Computed values

Q: What does r2SCAN+rVV10 give for the reaction HfCp(NMe2)3 → C11H22HfN3* + H* (by C-H scission; HfCp(NMe2)3 = (cyclopentadienyl)tris(dimethylamido)hafnium) at a full inhibitor layer of butylamine (bound by BuNH2 → C4H10N* + ½ H2; 6.1 per nm²), less one molecule per cell, on bare Cu(111) (1.48 nm² cell) (remark: a surface atom is drawn up, over an unknown barrier; an unconfirmed saddle)?
A: The Bader atomic charge of the Cu atom taking part in the reaction, at the transition state is 0.10 e, the Bader atomic charge of the C atom taking part in the reaction, at the transition state is 0.56 e and the Bader atomic charge of the H atom taking part in the reaction, at the transition state is -0.34 e.

Q: What does r2SCAN meta-GGA give for V_O in a TiN(001)/m-ZrO<sub>2</sub>(010)/TiN(001) stack (6.5 Å from the electrode's outer plane at interface 2, in the monoclinic ZrO2, at a site bonded to 3 Zr, 9.2×10¹³ per cm²) (remark: one site in one model; not checked against measurements)?
A: The formation energy at the Fermi energy of the electrode, using the O<sub>2</sub> molecule as the chemical potential reference is 6.34 eV, the scavenging energy to move this site's O into the electrode (negative if favourable) (on an inner site of the electrode's N in its middle plane, which is pushed towards the interface or into it) is 7.83 eV, the scavenging energy for moving this site's O into an existing N vacancy in the electrode (negative = favourable) is 1.77 eV and the energy cost of taking O from this site to the nearer interface (negative = energy gain) is 0.71 eV.

Task: estimate the r2SCAN-D4//ωB97X-D3(BJ) result for GaH<sub>2</sub>⁺ formation from gas-phase GaH<sub>2</sub>Cl (e⁻ + GaH<sub>2</sub>Cl → GaH<sub>2</sub>⁺ + Cl + 2e⁻) (remark: not checked against measurements).
Answer: thermochemical threshold at 0 K 11.70 eV

Task: estimate the CCSD(T)//ωB97X-D3(BJ) result for dissociative ionization of gaseous HfOCl<sub>2</sub> into HfOCl + Cl⁺ + 2 e⁻ by electron impact (remark: not checked against measurements).
Answer: thermochemical threshold at 0 K 17.85 eV

Q: What does TASK on r2SCAN geometries give for GaAs (F-43m) with C on 6.25% of the As sites (1.4×10²¹ cm⁻³) (periodic array of neutral dopants, at the undoped r2SCAN lattice, no spin-orbit coupling) (remark: not checked against measurements)?
A: The penetration of the Fermi level into the valence band is 0.333 eV and the Fermi level position below the conduction band minimum is 1.601 eV.

Q: What does r2SCAN meta-GGA give for slip by 1/6[11-2] on (111) in Si in Fd-3m (in the glide set, under 2% tensile biaxial strain in the plane)?
A: The Burgers vector magnitude of the slip is 2.267 Å.

Q: What does HSE06 ΔSCF give for the mean line of the regular O atoms inside the amorphous SiO2 in a stack of SiO2 on Si(001) (model 3) (remark: one small model of the interface)?
A: The Si-VBM-referenced O 1s binding energy E<sub>b</sub> with single-line calibration to experiment is 532.31 eV.

Q: What does r2SCAN+rVV10 give for the reaction Mo(CO)6 → MoC6O6* (in which its C bonds to the surface's O) on hydroxylated monoclinic ZrO2(-111), with 4.5 bridging OH per nm² (1.33 nm² cell) (remark: not checked against measurements)?
A: The reaction energy with the products still adsorbed, referenced to the separated reactants is -0.63 eV.

Task: estimate the DFT (PBEsol) result for La<sub>2</sub>Al<sub>2</sub>I in P6<sub>3</sub>/mmc (r2SCAN structure) (remark: without dispersion, so weakly bound layers or chains may lie too far apart).
Answer: areal ballistic conductance for transport normal to the (0001) plane 0.0954 ×10¹⁵ S/m², areal ballistic conductance for transport normal to the (10-10) plane 0.294 ×10¹⁵ S/m², areal ballistic conductance for transport normal to the (11-20) plane 0.300 ×10¹⁵ S/m² and areal ballistic conductance for transport normal to the (10-11) plane 0.288 ×10¹⁵ S/m²

Q: What does HSE06 hybrid DFT give for Re on Hf's site in monoclinic HfO2 in P21/c (net spin 1 μB at charge -4 and 0 μB at charge -5) (remark: an unsure charge correction; the host also self-traps holes; such values missed their lab check)?
A: The luminescence band width at 0 K for capture of a hole by the defect with charge -5 is 0.47 eV.

Q: What does HSE06 hybrid DFT give for a vacancy of O next to a vacancy of O in α-Al2O3 in R-3c (charge -1, spin 1/2, about Ci symmetry, nucleus: Al with 5 O at 1.88 to 2.01 Å, 2.82 Å from the atom with the most spin, mean of 2 alike) (remark: the isotropic part lacks core polarization)?
A: The ²⁷Al Fermi contact coupling A<sub>iso</sub> is 447 MHz and the ²⁷Al anisotropic hyperfine constant b (A∥ = a + 2b) is 14.2 MHz.

Task: estimate the optB88-vdW//rev-vdW-DF2 result for the elementary step CH<sub>2</sub>NH* + * → CHNH* + H* on CoSi<sub>2</sub>(111) with Si termination (remark: not checked against measurements).
Answer: ΔE<sub>rxn</sub> (species adsorbed separately) 0.18 eV

Q: What does DFT-LDA give for the anatase polymorph of TiO<sub>2</sub> with 1 Sc and 1 P incorporated substitutionally at Ti sites for every 8 formula units (lowest arrangement found, stress-free, space group Cm, the ideal anatase cell's axes a ≤ b) (remark: the same calculation in PBEsol on the r2SCAN+rVV10 structure missed its lab check)?
A: The electronic contribution to the permittivity along a is 6.27, the high-frequency dielectric constant along b is 5.82 and the ε^∞_cc is 5.36.

Task: estimate the LAK on r2SCAN geometries result for an O atom (bonded to 1 Ga and 2 Zn; 3.85 Å from the defect) at interstitial H (charge -1; as a hydroxyl; nearest metals Zn at 2.5 Å, Zn at 2.5 Å, Zn at 2.6 Å, Zn at 2.8 Å and Zn at 3.0 Å) in amorphous indium gallium zinc oxide with an atomic ratio of In:Ga:Zn = 1:3:6 (remark: such values missed their lab check; a learned potential made the glass; it may ionize in a larger cell; metals trap two of the electrons, and in HSE06 such forms are almost never as stable as charge +1; the sign means little, as η is near 1).
Answer: NQCC C_Q for ¹⁷O 3.01 MHz

Q: What does harmonic transition-state theory on rev-vdW-DF2 give for the loss of one H atom from adsorbed CH<sub>3</sub>NH<sub>2</sub> to the Al/Ir-terminated IrAl(110) surface, leaving CH<sub>2</sub>NH<sub>2</sub>* and H* (remark: this method missed its lab check on barriers)?
A: The base-10 logarithm of the forward reaction rate constant in s⁻¹ at 200 °C is 4.6, the base-10 logarithm of the forward reaction rate constant in s⁻¹ at 300 °C is 5.9, the base-10 logarithm of the forward reaction rate constant in s⁻¹ at 400 °C is 6.9, the log10 of the reverse rate constant in s⁻¹ at 300 °C, per site at unit coverages is 3.3 and the log₁₀ of the surface reaction probability per collision from the gas phase at 300 °C is -1.7.

Q: What does transition-state theory on r2SCAN+rVV10 give for bis(ethylcyclopentadienyl)ruthenium adsorbed on a full inhibitor layer of 1,3-dimethylimidazol-2-ylidene (bound by IMe + H* → C5H9N2*; 0.7 per nm²) on methylated amorphous SiO<sub>2</sub> with 2.8 Si-CH<sub>3</sub>/nm² and 1.4 OH/nm² (model of SiOCH) (1.45 nm² cell, gas at 10 Pa) (remark: not checked against measurements; one patch of a glass that a learned potential made; the slab may have a lower form; with estimated vibrations)?
A: The log10 of the equilibrium fractional coverage by the intact molecule at 250 °C, ignoring reactions is -6.5.

Q: What does RPBE on r2SCAN+rVV10 geometries give for one Ta atom on free-standing monolayer 1H-WS2 with a vacancy of one W and all its six S neighbours (remark: the same calculation in r2SCAN+rVV10 missed its lab check; includes a lasting relaxation of the sheet; the empty opening is metastable)?
A: The E<sub>sheet</sub> + E<sub>free</sub> atom − E<sub>sheet</sub>+atom at the most stable site is 9.37 eV, the E<sub>TS</sub> − E<sub>free</sub> atom for penetration through the sheet is -8.94 eV, the ΔE at the most stable site, relative to an adatom on the defect-free sheet is -7.83 eV and the energy difference between the penetration transition state and an adatom on the pristine sheet, positive if the transition state is higher is -7.40 eV.

Task: estimate the r2SCAN ΔSCF on r2SCAN+rVV10 geometries result for a Cl atom (in AlCl2; bonded to Al) of the adsorbed product of the step AlCl3 → AlCl2* + Cl* on Rh(111) (clean surface) (coverage 1.01 per nm²) (remark: not checked against measurements; the product may have lower forms).
Answer: ΔE<sub>B</sub>(Cl 2p3/2) relative to Al-bonded Cl in AlCl<sub>3</sub> gas with the surface's pre-adsorption work function added -2.97 eV, ΔBE_initial(Cl 2p3/2) vs. Cl bonded to Al in AlCl<sub>3</sub>(g), with Φ of the adsorbate-free surface added -0.79 eV and final-state contribution to the Cl 2p3/2 core-level shift relative to Cl bonded to Al in gas-phase AlCl<sub>3</sub>, with the work function of the adsorbate-free surface added -2.18 eV

Task: estimate the ωB97M-V//ωB97X-D3(BJ) result for H⁻ formation from gaseous NiHI by electron-induced ion-pair dissociation, leaving NiI⁺ (remark: not checked against measurements; a ground state's spin is unsure).
Answer: thermochemical threshold at 0 K 9.95 eV

Q: What does ωB97M-V/SMD//B3LYP-D4 give for the second transition state in the aqueous cleavage of the Si-N bond of Si(NH2)3-NHSiH3 (a cluster model of silicon nitride) by water (helped by ethylenediamine) (3 further explicit waters, etchant at 1 mol/L, associative path; at this point: H transfer)?
A: The Wiberg bond order between the central Si and the leaving N is 0.72, the intrinsic atomic orbital partial charge on the central silicon atom is 1.69 e and the IAO charge on the leaving N is -1.17 e.

Task: estimate the r2SCAN-D4/SMD//B3LYP-D4 with 12 explicit outer waters result for the complexation equilibrium [Cu(H<sub>2</sub>O)<sub>4</sub>]⁺ + C<sub>3</sub>H<sub>6</sub>NO<sub>2</sub>⁻ ⇄ [Cu(C<sub>3</sub>H<sub>6</sub>NO<sub>2</sub>)(H<sub>2</sub>O)] + 3 H<sub>2</sub>O in water (ligand, in any protonation state: β-alaninate) (remark: the same calculation in ωB97M-V/SMD missed its lab check; the method's mean absolute error on like measurements is 1.9 log units).
Answer: log10 K<sub>assoc</sub> at T = 25 °C 7.4

Task: estimate the scalar-relativistic r2SCAN result for the cobalt–iridium neutral-atom pair in isolation (lowest electronic state found, positive if the Ir end is positive).
Answer: dipole moment at R = 0.8 Å 0.01 D, dipole moment at R = 0.9 Å 0.06 D, dipole moment at R = 1 Å 0.21 D, dipole moment at R = 1.1 Å 0.48 D, dipole moment at R = 1.2 Å 0.76 D and dipole moment at R = 1.3 Å 0.52 D

Q: What does RPBE give for Ta at the coincidence interface of Ru(0001) with Ta-terminated WC-type TaN(0001) (one solute atom per 1.01 nm², matched at 16:13 surface cells, rotated by 13.9°, TaN strained by 2.2% and 2.2%) (remark: not checked against measurements; an idealized interface, with no sites tried inside the TaN)?
A: The segregation energy at the preferred site with respect to the substitutional position in bulk Ru (negative = exothermic) is -0.20 eV.

Task: estimate the scalar-relativistic ωB97M-V result for the sodium–calcium neutral-atom pair in isolation (lowest electronic state found, relative to the separate atoms) (remark: not checked against measurements).
Answer: interaction energy at a separation of 0.9 Å 88.06 eV, interaction energy at a separation of 1 Å 62.69 eV, interaction energy at a separation of 1.1 Å 44.41 eV, interaction energy at a separation of 1.2 Å 31.18 eV, interaction energy at a separation of 1.3 Å 21.96 eV and interaction energy at a separation of 1.4 Å 15.62 eV

Q: What does ωB97X-D3(BJ) give for gaseous PCl2⁻ (singlet, anion of: phosphorus dichloride)?
A: The centre-to-ligand P–Cl distance is 2.146 Å and the Cl-P-Cl bond angle is 98 deg.

Task: estimate the RPBE on r2SCAN+rVV10 geometries result for a metal–ferroelectric–metal stack (P4mm BaTiO<sub>3</sub> (001) film, NiAl (001) electrodes with Ni termination, short-circuited) (17 cation planes thick, ending in BaO, CsCl-type NiAl strained to fit the film, abrupt single-domain model) (remark: the same calculation in r2SCAN+rVV10 missed its lab check; includes any change in the interface's bonding).
Answer: change in electron Schottky barrier height on polarization reversal (P away from minus toward the electrode) 0.21 eV

Task: estimate the LAK on r2SCAN geometries result for a Zn atom (bonded to 4 O and 1 H; to 5 O without the defect; 1.85 Å from the defect) at interstitial H (charge -1; as H on metal; nearest metals Ga at 1.8 Å, Zn at 1.9 Å, In at 2.0 Å, Ga at 3.3 Å and Zn at 3.7 Å) in amorphous indium gallium zinc oxide with an atomic ratio of In:Ga:Zn = 2:2:1 (remark: such values missed their lab check; a learned potential made the glass; usually not the lowest form at this charge).
Answer: ⁶⁷Zn C_Q 22.5 MHz

Q: What does r2SCAN meta-GGA give for W substituting for Al at the Σ3 (112)[1-10] symmetric tilt grain boundary in CsCl-type NiAl (substituting for Al 1.3 Å from the boundary plane, one solute atom per 0.80 nm²) (remark: not checked against measurements)?
A: The segregation energy from substitutional solution in the NiAl bulk (negative when the solute is bound) is -0.15 eV.

Q: What does r2SCAN ΔSCF give for a Zn atom (neighbours O at 1.93, 1.98, 2.00 and 2.02 Å; nearest metal In at 2.99 Å; 2.81 Å from the defect) at interstitial H (charge +1; as a hydroxyl; nearest metals Zn at 2.6 Å, In at 2.6 Å, In at 2.8 Å, Zn at 2.8 Å and Ga at 3.0 Å) in amorphous indium gallium zinc oxide with an atomic ratio of In:Ga:Zn = 1:1:2 (remark: not checked against measurements; a learned potential made the glass; without the cell's charged background, about 0.2 eV higher per unit of positive charge)?
A: The Zn 2p binding energy relative to the average for zinc in the defect-free film is 0.12 eV.

Q: What does r2SCAN+rVV10 on r2SCAN geometries give for an additional sodium atom in the amorphous Na<sub>2</sub>Si<sub>2</sub>O<sub>5</sub> matrix (Fermi level at mid-gap) (remark: not checked against measurements; a learned potential made the glass)?
A: The energetically favored charge state is 1 e.

Task: estimate the rev-vdW-DF2//r2SCAN+rVV10 result for adsorbed CH<sub>2</sub> on β-Si<sub>3</sub>N<sub>4</sub>(0001) with surface densities of 6.0 nm⁻² NH<sub>2</sub> and 6.0 nm⁻² NH (coverage 0.67 per nm², reacted: CH3 (with H from the surface, on N)) (remark: not checked against measurements; other products may be lower).
Answer: adsorption energy of the reacted state relative to the gas-phase molecule (negative if exothermic) -4.18 eV

Task: estimate the CCSD(T)//PBE0-D3(BJ) result for the gas-phase reaction SnH3Cl → SnH3 + Cl.
Answer: BDE_298 381.6 kJ mol⁻¹